Computed values

Calculations on 3-hexyne adsorbed on clean Cu(111) surface (simulation cell cross-section 0.88 nm²) with transition-state theory on rev-vdW-DF2//r2SCAN+rVV10 (remark: this method missed its lab check on desorption) yield a k_B T² d ln k_des/dT for molecular desorption at 250 °C of 1.37 eV, a log10 k_des (k_des in s⁻¹) for desorption of the intact molecule at 150 °C of 2.3, a log10 k_des (k_des in s⁻¹) for desorption of the intact molecule at 250 °C of 5.4, a log10 k_des (k_des in s⁻¹) for desorption of the intact molecule at 350 °C of 7.5 and a log10 k_des (k_des in s⁻¹) for desorption of the intact molecule at 450 °C of 9.0.
With PBE0-D3(BJ)//ωB97X-D3(BJ), we obtain for the gas-phase dissociation In(NHMe) → In + NHMe (remark: not checked against measurements) an energy required to break the bond at T = 0 K of 2.58 eV.